{"formula": "MnFe2Pt(100) surface", "sg": "I4/mmm", "case": "d_slab = 3.6 Å", "xc": "HSE12s", "remark": "not the ground state; doubtful: it includes the strain energy of another functional's geometry", "surface energy [J/m2]": 1.27}
{"formula": "Ag4Al7(100) surface", "sg": "C2/m", "case": "d_slab = 9.1 Å", "xc": "GGA-PBEsol", "surface energy [J/m2]": 1.00}